## amorphous In-Ga-Zn oxide (In:Ga:Zn = 4:2:3), In atom (bonded to 5 O at 2.10 to 2.27 Å), defect-free, quenched sample 1
HSE06 on r2SCAN geometries results
remark: such values missed their lab check, which had only other elements; a learned potential made the glass
¹¹⁵In quadrupolar coupling constant C_Q: -165 MHz

## a-In–Ga–Zn–O with cation ratio In:Ga:Zn = 1:3:2, In atom (bonded to 5 O; 2.97 Å from the defect) at an O vacancy (charge +2; the missing O was bonded to 2 In and 1 Ga; nearest metals Ga at 2.0 Å, Ga at 2.4 Å, In at 2.4 Å, In at 3.0 Å and Ga at 3.0 Å)
LAK on r2SCAN geometries results
remark: such values missed their lab check, which had only other elements; a learned potential made the glass; includes a lasting rearrangement of the glass
¹¹⁵In quadrupolar coupling constant C_Q: -186 MHz

## a-InGaZnO4 (cooling rate 270 K/ps), In atom (bonded to 6 O; to 5 O without the defect; 2.63 Å from the defect) at interstitial H (charge +1; as a hydroxyl; nearest metals Zn at 2.4 Å, Zn at 2.5 Å, Zn at 2.6 Å, Ga at 2.6 Å and In at 2.6 Å)
LAK on r2SCAN geometries results
remark: such values missed their lab check, which had only other elements; a learned potential made the glass
¹¹⁵In quadrupolar coupling constant C_Q: -120 MHz

## In-Ga-O in the amorphous phase (In:Ga at. ratio 3:1), In atom (bonded to 5 O and 1 H; to 6 O without the defect; 2.20 Å from the defect) at an O vacancy holding two H (charge +2; as one H on metal and a hydroxyl; the missing O was bonded to 1 In and 2 Ga; nearest metals Ga at 1.7 Å, Ga at 2.2 Å, In at 2.4 Å, In at 3.2 Å and Ga at 3.4 Å)
LAK on r2SCAN geometries results
remark: such values missed their lab check, which had only other elements; a learned potential made the glass; includes a lasting rearrangement of the glass
¹¹⁵In quadrupolar coupling constant C_Q: 249 MHz